Simulation summary

Calculations on a vacancy on the selenium sublattice (VSe) in BaIn₂Se₄ (space group #70) (site 32h at 0.0 0.25 0.66) with r2SCAN+rVV10 with HSE06 band edges (remark: further charges may be stable) yield a ZPL position for hole capture by a center of charge +1 of 1.43 eV, a reorganisation energy λ for hole capture by a centre of charge +1 of 1.31 eV, a mean phonon energy ħω for hole capture at q = +1 of 10 meV, a lower bound to the Huang-Rhys S factor for hole capture at a centre in charge state +1 of 136.8 and a classical hole capture barrier (q = +1) of 0.00 eV. With r²SCAN, we obtain for the (010) Ge₂Ir surface (space group #12) (top layer Ge2Ir, then Ge2Ir) a displacement of surface iridium atoms away from the middle of the slab of -0.26 Å. Calculations on the (001) AgFe₂Mo₃O₁₂ surface (space group #2) (top layer 2 O, then O and FeO) with r2SCAN+U yield a displacement of surface oxygen atoms away from the middle of the slab of 0.00 Å. With r2SCAN with HSE06 band edges, we obtain for hydrogen at an interstitial site (Hᵢ) in In₃O₄P (space group #173) a ZPL position for hole capture by a center of charge 0 of 0.64 eV and a reorganisation energy λ for hole capture by a centre of charge 0 of 0.72 eV. Calculations on the (011) facet of mcbirneyite (copper(II) orthovanadate) (top layer Cu, then O, from the bulk band edges) with HSE yield a conduction band minimum below the vacuum level of 4.3 eV. With r2SCAN+U, we obtain for the (010) double perovskite In₂MnNiO₆ surface (top layer O, then O and InO) a surface energy of 1.6 J/m². Calculations on Mg on Ca's site in CaSe2O5 (space group Pbca) (in the growth that favours it most) with r2SCAN with HSE06 band edges (remark: further charges may be stable) yield a defect formation energy of the 0 charge state for EF at the valence band edge of 0.61 eV. With r²SCAN, we obtain for the (111) AlPdPt₂ surface (space group #69) (top layer Pd, then PtAl) a surface energy of 1.7 J/m². Calculations on the (001) Co₃La₂ surface (space group #64) (top layer half a layer of Co, then La) with r²SCAN yield a mean of the two principal surface stresses (tension positive) of 1.6 N/m. With r²SCAN, we obtain for a neutral vacancy on the phosphorus sublattice (VP) in α-zinc metaphosphate (P-rich) a formation energy E_f of 11.3 eV. With r2SCAN with HSE06 band edges, we obtain for F on S's site in Ag7PS6 (space group P213) (site 12b at 0.11 0.62 0.12) a transition level ε(−1/+1) measured from the VBM of 1.40 eV and a transition level ε(−1/+1) measured down from the CBM of 0.57 eV. With r2SCAN+rVV10, we obtain for the (101) surface of BaZnS2 (space group Pnma) (ending in Zn over Ba) a surface energy of 0.6 J/m². With r2SCAN+rVV10 with HSE06 band edges, we obtain for a vacancy on the rubidium sublattice (VRb) in AuRbSe (space group #63) (in the growth that favours it most) (remark: further charges may be stable) an E_form (EF at midgap) of 0.16 eV. With r2SCAN+rVV10, we obtain for the (331̄) Mg₂Te₃Zn surface (space group #9) (top layer Mg2Te3Zn, then Mg2Te3Zn) an avg. surface energy γs of 0.45 J/m² and an isotropic part of the mean tensile surface stress of 0.2 N/m. With r2SCAN+rVV10 with HSE06 band edges, we obtain for Nd on Cu's site in BaCu2GeSe4 (space group P3121) (in the growth that favours it most) (remark: further charges may be stable) a defect formation energy of the +2 charge state for EF at the valence band edge of 1.20 eV, a defect formation energy of the +1 charge state for EF at the valence band edge of 2.10 eV, a defect formation energy of the 0 charge state for EF at the valence band edge of 2.95 eV, a defect formation energy of the -1 charge state for EF at the valence band edge of 4.78 eV and a defect formation energy of the -2 charge state for EF at the valence band edge of 6.01 eV. Calculations on the (101̄4) BaCu₂Si surface (space group #166) (top layer Cu, then BaSi) with r²SCAN yield a WF of 2.8 eV. With r2SCAN with HSE06 band edges, we obtain for a neodymium antisite on the titanium site (NdTi) in Ruddlesden–Popper Nd₂O₅S₂Ti₂ (in the growth that favours it most) a defect formation energy of the 0 charge state for EF at the valence band edge of 2.42 eV and a defect formation energy of the -1 charge state for EF at the valence band edge of 2.43 eV. With r2SCAN+rVV10, we obtain for BaO₃Sn₂ (space group #29) a calculated Eg^dir (with SOC) of 1.53 eV. With r²SCAN, we obtain for the (112) surface of LaCo2AsN (space group Cmcm) (ending in Co over As) a mean of the two principal surface stresses (tension positive) of 0.5 N/m. With r²SCAN, we obtain for Pa₃Rh₃Sb₄ (space group #220) a ΔEf of -0.9 eV atom⁻¹. Calculations on a selenium antisite on the zinc site (SeZn) in ordered Cd₀.₅Zn₀.₅Se (space group #122) with r2SCAN+rVV10 with HSE06 band edges yield a 300 K emission peak width (FWHM) for capture of a CBM electron by the +1 charge state of 0.41 eV. Calculations on tungsten replacing niobium (WNb) in Ca₄Nb₂O₉ (space group #14) (site 4e at 0.33 0.51 0.16) with r2SCAN with HSE06 band edges yield an unpaired electron count at charge +1 of 0.00, an unpaired electron count at charge 0 of 1, an unpaired electron count at charge -1 of 2 and an unpaired electron count at charge -2 of 3. Calculations on migration of the calcium vacancy in Ba₂CaN₄W (space group #70) (ion charge: 2, path: the easiest) with HSE06 on a learned potential's paths yield a migration barrier of 2.46 eV. Calculations on the (100) ClGdMoO₄ surface (space group #12) (top layer O, then Cl and Mo) with r²SCAN yield an offset of occupied surface levels above the VB edge of 0.64 eV and a mean of the two principal surface stresses (tension positive) of 1.0 N/m.